Zn2Cu2Eu3P4 (P-3m1, #164) by r²SCAN (remark: metallic, and in good metals electrons carry most of the heat) => ratio of bulk modulus to shear modulus 1.47, compressional wave velocity 4.73 km s⁻¹, transverse sound velocity 2.82 km s⁻¹, average sound velocity 3.12 km s⁻¹, θD 345 K, minimum lattice thermal conductivity 0.80 W/(m K)
WZnF6 (R-3, #148) by r2SCAN+U shifted to the HSE06 gap => ordinary index no at 589 nm (E ⊥ c) 1.62, refractive index along the c axis at 589 nm 1.63
YCsGeBr6 (P312, #149) by r2SCAN+rVV10 => formation energy per atom -1.59 eV per atom
AlIrSc4 (F-43m, #216) by r²SCAN => Fermi-level DOS projected onto Sc 3d orbitals (per eV per Sc atom) 0.63, Fermi-level DOS projected onto Ir 5d orbitals (per eV per Ir atom) 0.094, Fermi-level DOS projected onto Al 3p orbitals (per eV per Al atom) 0.19
Ga2AuRhLa (P4/nmm, #129) by r²SCAN => ε″ (interband, 0.5 eV) 88, ε″ (interband, 0.75 eV) 55, ε″ (interband, 1 eV) 28, ε″ (interband, 1.25 eV) 24, ε″ (interband, 1.5 eV) 18, ε″ (interband, 2 eV) 15
FeRuIr2 (P4/mmm) by r²SCAN => N(EF) including spin-orbit coupling 0.72 per eV per atom, spin-orbit-corrected cohesive energy E_coh 5.95 eV per atom
NiV2O6 (P-1) by r2SCAN+U => number of electrons in occupied 3d states per Ni atom 8.1, Ni 3d-band center vs. VBM (occupied states) -2.58 eV, number of electrons in occupied 3d states per V atom 2.9, V 3d-band center vs. VBM (occupied states) -3.66 eV, number of electrons in occupied 2p states per O atom 4.8, O 2p-band center vs. VBM (occupied states) -2.93 eV
Sc3Ca2Sb4 (P21/c, #14) by r2SCAN+rVV10 => formation energy per atom -1.15 eV per atom
Zr2Hf2C3O (R-3m, #166) by r²SCAN => bulk modulus K 225 GPa
Tl2Rb3I5 (C2/m, #12) by r2SCAN+rVV10 shifted to the HSE06 gap => refractive index at 589 nm nearly normal to the ab plane 2.00, index of refraction at 589 nm along a principal axis tilted 4° from a 2.03, b-axis refractive index at 589 nm 2.04
CrMnLaO6 (P-31c, #163) by r2SCAN+U => magnitude of e²qQ/h at the Mn site 1.81 MHz, max. NQR freq. (Mn) 0.542 MHz, electric field gradient Vzz at Cr -9.41 ×10²¹ V/m², quadrupole asymmetry parameter for chromium 0.00, magnitude of e²qQ/h at the Cr site 34.1 MHz, max. NQR freq. (Cr) 17.1 MHz
C8H8Cl2O4S (P-1) by r2SCAN+rVV10 => mean Bader charge on carbon atoms 0.49 e, mean Bader charge on hydrogen atoms 0.15 e, mean Bader charge on oxygen atoms -1.19 e, mean Bader charge on sulfur atoms 0.04 e, mean Bader charge on chlorine atoms -0.20 e